DFT results

the reaction P2* → 2 P* on Mo(110)
functional: harmonic transition-state theory on rev-vdW-DF2
remark: this method missed its lab check on barriers; no saddle was found on the path
log10 of the reverse reaction rate per site in s⁻¹ at unit coverages and 300 °C: 1.0

the reaction SiBr2N(CH3)2* → SiBrN(CH3)2* + Br* on Si-terminated hexagonal MoSi2(10-11)
functional: harmonic transition-state theory on RPBE//rev-vdW-DF2
remark: the surface itself rearranges
log10 of the reverse reaction rate per site in s⁻¹ at unit coverages and 300 °C: 5.8

reaction Ru(C2H5)Cp(CO)2* → Ru(cyclo[CCHCHCHCH])(C2H5)(CO)2* + H* on Ru(10-11)
functional: harmonic transition-state theory on optB88-vdW//rev-vdW-DF2
remark: the same calculation in rev-vdW-DF2 missed its lab check on barriers; a ligand is bound by another atom than usual; a pose with a barely broken bond is lower
log10 of the reverse reaction rate per site in s⁻¹ at unit coverages and 300 °C: -2.5